DFT results

| Crystal | Symmetry | Case | Functional | Remark | Result |
|---|---|---|---|---|---|
| Li2BaCrO4 | I-42m | on the lattice of Li2SrCrO4 | r2SCAN | - | theoretical VBM–CBM gap 1.55 eV |
| TiZrPb2O6 | Pmm2, No. 25 | (001) plane strained biaxially by +1.5%, remaining dimensions unchanged | r2SCAN+rVV10 | doubtful | CBM effective mass 1.17 m0 |
| B2 BaSe | - | - | WC | - | hole eff. mass (directional harmonic avg.) 0.322 m0 |
| Cu2AsCl | P3m1, No. 156 | at 3 GPa | r2SCAN+D3(BJ) | - | density of electronic states g(E) within roughly 0.2 eV on either side of the Fermi level 0.359 states/eV per atom; mean magnitude of the group velocity on the Fermi surface 5.156 10⁵ m/s |